First-principles data

| compound | system | theory | result |
|---|---|---|---|
| chalcopyrite CuInTe2 | -1.5% axial strain in the [001] direction | DFT-PBEsol | strain energy Es 0.767 meV per atom; axial stress under uniaxial loading (tensile positive) -0.524 GPa |
| AgSbGa2S5 | isolated sheet, under an in-plane biaxial strain of +1% | PBEsol+D3(BJ) | strain energy Es 1.138 meV per atom; avg. in-plane σ2D (tension > 0) 1.477 N/m |